CuPt-ordered In$_{0.5}$Ga$_{0.5}$P in R3m, No. 160, +1.5% biaxial strain in the (0001) plane; MACE-MPA-0 (machine-learned potential); strain energy per atom: 4.412 meV/atom; direction-averaged in-plane stress σ$_{ip}$ (positive for tension): 1.953 GPa
In4Ga4SSe7 in Pm, -2.4% uniaxial strain along [010]; CHGNet 0.3.0+D3(BJ) (machine-learned potential); volume per atom: 25.5 Å³ per atom
Sr$_{2}$NbSnO$_{6}$ in P4/mmm, No. 123; AM05; N(E) within ~0.2 eV of E$_{F}$: 0.416 states/eV per atom
SnCd$_{4}$SeTe$_{4}$ in R3m, No. 160; LDA; theoretical band gap: 0.00 eV
beta-Ga2O3 in C2/m, +0.75% biaxial strain in the (010) plane; PBEsol; strain energy per atom: 1.150 meV/atom; direction-averaged in-plane stress σ$_{ip}$ (positive for tension): 2.567 GPa
InAlO$_{3}$ in R32, No. 155; MACE-MPA-0 (machine-learned potential); stiffness matrix element C44: 79.95 GPa; Poisson's ratio from the Hill-averaged bulk and shear moduli: 0.299; polycrystalline longitudinal elastic wave velocity v$_{l}$: 7.199 km s⁻¹; S-wave velocity of the polycrystalline material: 3.855 km s⁻¹; Θ$_{D}$ (elastic): 579.1 K
GeBiSbTe4 in R-3m, at 2 GPa; rVV10; conduction-band effective mass: 0.09 m_e
zinc-blende cadmium selenide in F$\bar{4}$3m, No. 216, +1.5% uniaxial strain along [001]; vdW-DF-C09 (remark: without LO-TO splitting); highest Γ-point phonon frequency: 182 cm-1 [lab value: unstrained CdSe (zincblende, F-43m): zone-centre TO phonon 169 cm⁻¹ (300 K)]